First-principles data

Task: estimate the r²SCAN with HSE06 band edges result for the AlZr–HfO2 interface (remark: a learned potential made the glass; doubtful).
Answer: p-SBH 4.41 eV

Task: estimate the r²SCAN with hybrid band edges result for a Be0.5Zr0.5O0.91N0.39/4H-SiC gate stack (remark: a learned potential made the glass).
Answer: ΔEv (hole barrier) 1.08 eV

Q: What does r²SCAN with HSE06 band edges give for the Al3Mg–Al2O3 interface (remark: a learned potential made the glass; doubtful)?
A: The p-SBH is 4.84 eV.

Q: What does r²SCAN with HSE06 band edges give for the Au3Ca–ZrO2 interface (remark: a learned potential made the glass; doubtful)?
A: The p-SBH is 4.08 eV.

Q: What does r²SCAN with HSE06 band edges give for the Ru3Tc–ZrO2 interface (remark: a learned potential made the glass; doubtful)?
A: The p-SBH is 3.53 eV.

Task: estimate the r²SCAN+rVV10 with HSE06 band edges result for BiOCl monolayer in contact with Cd(10-10) (remark: this method failed a lab check: a barrier's change between two contacts, against spectra).
Answer: p-SBH 3.80 eV

Q: What does r²SCAN with HSE06 band edges give for the CuTi–HfO2 interface (remark: a learned potential made the glass; doubtful)?
A: The p-SBH is 4.17 eV.

Q: What does r²SCAN+rVV10 with HSE06 band edges give for Fm-3m Pb(111) on R-3m Bi2Se3(0001) (remark: this method failed a lab check: a barrier's change between two metals on one substrate)?
A: The p-SBH is 1.22 eV.

Task: estimate the r²SCAN with HSE06 band edges result for the Hf3Ca–Al2O3 interface (remark: a learned potential made the glass; doubtful).
Answer: p-SBH 5.06 eV

Q: What does r²SCAN with HSE06 band edges give for the Cd3Ru–SiO2 interface (remark: a learned potential made the glass; doubtful)?
A: The p-SBH is 5.53 eV.

Task: estimate the r²SCAN with HSE06 band edges result for the Pt3La–Al2O3 interface (remark: a learned potential made the glass; doubtful).
Answer: p-SBH 4.16 eV

Task: estimate the r²SCAN with HSE06 band edges result for Ti3Al on amorphous HfO2 (remark: a learned potential made the glass; doubtful).
Answer: p-SBH 4.35 eV

Task: estimate the r²SCAN with hybrid band edges result for a Zr0.7Si0.3O2/GaN gate stack (remark: a learned potential made the glass).
Answer: ΔEv (hole barrier) 1.11 eV

Q: What does r²SCAN with HSE06 band edges give for the Co3Hf–Al2O3 interface (remark: a learned potential made the glass; doubtful)?
A: The p-SBH is 4.40 eV.

Q: What does r²SCAN with hybrid band edges give for amorphous Al0.6Si0.4O1.7 on GaN (remark: a learned potential made the glass)?
A: The ΔEv (hole barrier) is 1.61 eV.

Task: estimate the r²SCAN with hybrid band edges result for a Zr0.9Be0.1O1.9/4H-SiC gate stack (remark: a learned potential made the glass).
Answer: ΔEv (hole barrier) 2.09 eV